Simulation summary

r2SCAN+rVV10 run on Bi2GeTe4 in R-3m finished: density = 7.31 g/cm³, energy above competing phases = 22 meV/atom, cohesive energy = 2.93 eV/atom [measured: density = 7.54 g/cm³ (hexagonal)]
r²SCAN run on SnMg in P4/mmm, no. 123 finished: density = 5.06 g/cm³, energy above competing phases = 116 meV/atom, cohesive energy = 2.56 eV/atom, states at Fermi level = 0.38 per eV per atom
r2SCAN+rVV10 run on Ag2GeS3 in Cmc21, no. 36 finished: density = 4.85 g/cm³, energy above competing phases = 13 meV/atom, cohesive energy = 3.55 eV/atom [measured: density = 4.82 g/cm³ (orthorhombic, experimental)]
r2SCAN+U run on YCr2AsO8 in Cm finished: density = 4.06 g/cm³, energy above competing phases = 297 meV/atom